At the DFT-HSE06 level, the point defect v_Si^{×} (next to 6 Ni, 1 Ru and 6 Si) in RuNi3Si4 [R3] (32-atom cell, from the pure elements) (remark: doubtful: it includes the strain energy of another functional's geometry) shows an energy of formation of 0.40 eV.
At the MS0 level, the point defect Ga_In (next to 8 In and 4 Sn) in In3Sn4 [I4/mmm] (1 in 15) (remark: doubtful: it includes the strain energy of another functional's geometry) shows a substitution energy E_sub of 0.14 eV.
At the DFT-r2SCAN level, TiNiAl5 [P4/mmm] shows an electronic DOS in a window of about ±0.4 eV centered on the Fermi energy of 0.433 states/eV per atom.
At the N12-SX level, the (001) PtSbAs surface [P213] (15.6 Å film) (remark: doubtful: it includes the strain energy of another functional's geometry) shows a surface energy of 1.08 J/m².
At the DFT-HSE06 level, the (001) CuIrS2 surface [C2/m] (12.2 Å film) shows an EA of 4.25 eV.
According to DFT-r2SCAN, the (11-20) surface of InTeS2 [R-3m] (3.8 Å film) (remark: doubtful: the k-points may have missed a band edge, or a crossing of bands) has an electronic DOS in a window of about ±0.2 eV centered on the Fermi energy of 0.115 states/eV per atom.
At the DFT-r2SCAN level, the (101) surface of MgHf2Ir3 [P4/mmm] (12.0 Å film) shows a mean distance to the closest neighbouring atom of 2.667 Å, a film thickness (nucleus to nucleus) of 10.86 Å and a shortest interatomic distance of 2.541 Å.
According to DFT-PBEsol, the point defect Ru_Ir in Fe2Ir4GaAl [P4/mmm] (1 in 16) has an electronic DOS in a window of about ±0.4 eV centered on the Fermi energy of 0.726 states/eV per atom, a spin polarization around the Fermi energy of -57.58 %, a net μ_spin per cell of 34.34 μ_B and a largest atomic spin magnetic moment of 3.163 μ_B.
At the AM05 level, Sc2AlInN4 [Pm] (remark: doubtful: it includes the strain energy of another functional's geometry) shows a mixing energy relative to ScInN2 and ScAlN2 in the Pmc21 structure of 38.70 meV atom⁻¹.
According to DFT-r2SCAN, the (010) surface of La2CuSi2 [C2/m] (8.4 Å film) has a WF of 3.07 eV.
At the DFT-r2SCAN level, the (100) surface of GeSiC2 [Ama2] (5.3 Å film) shows a surface energy of 0.46 J/m².
At the PET-OMAD-S (machine-learned potential) level, Ge5Si [P31m] shows a second-order elastic constant C44 of 37.56 GPa, a ν_H of 0.242 and a Vickers hardness H_V from an empirical formula of 6.581 GPa.